## NdRbO2(11-20) surface (No. 166), 3.6 Å film
MS-B86bl results
magnetic moment: 0.75 μB per atom

## Al4CuCo2Ru(100) surface (No. 139), 5.9 Å film
r²SCAN results
magnetic moment: 0.23 μB per atom

## V3S4(110) surface (No. 12), 12.2 Å film
GGA-PBEsol results
remark: not the ground state
magnetic moment: 0.33 μB per atom

## GaZnFe4 (No. 12)
HISS results
magnetic moment: 1.78 μB per atom

## AgTbTe2 (No. 113)
TASK results
remark: not the ground state
magnetic moment: 1.50 μB per atom

## Ni3In (Pm-3m)
GGA-PBEsol results
magnetic moment: 0.17 μB per atom

## ScHf3Pt2, (110) film, about 8 Å thick (on the ordered crystal's own axes), with Ti for the outermost Sc
r²SCAN results
magnetic moment: 0.14 μB per atom

## NiPtAg3Fe5 (No. 25)
HISS results
magnetic moment: 1.71 μB per atom

## Pt3PdNi4 (P4mm), (110) surface, 9.5 Å film
GGA-PBEsol results
magnetic moment: 0.53 μB per atom

## YbCr2Si2 (I4/mmm), (100) surface, 3.7 Å film
mBEEF results
remark: doubtful: the result may owe much to the strain of another method's geometry; 4f moments left out
magnetic moment: 0.38 μB per atom

## CsCaMnCl6 (C2), (100) surface, 6.9 Å film
LDA results
magnetic moment: 0.44 μB per atom

## PdCrMo2N (No. 123)
SCAN results
remark: doubtful
magnetic moment: 0.20 μB per atom

## ZnNi8Co2(100) surface (No. 12), 18.2 Å film
HSE results
remark: doubtful: the run may have ended in a false, metastable or unconverged electronic or spin state
magnetic moment: 0.93 μB per atom

## CoNiPtCu4 (C2/c)
GGA-PBEsol results
magnetic moment: 0.30 μB per atom

## Co7Ti5(10-10) surface (No. 164), 8.2 Å film
r²SCAN results
remark: doubtful
magnetic moment: 0.44 μB per atom

## Co4PdNi (Amm2), (110) surface, 6.4 Å film
HSE results
remark: doubtful: the cells may be in different spin or electronic states, so their differences needn't come from the stated change
magnetic moment: 1.55 μB per atom